Computed values

We ran DFT-r2SCAN on Sr2RuCuO6 [R3] (remark: doubtful: the cell isn't fully relaxed) and found that its total magnetic moment per atom is 0.4 μ_B/atom.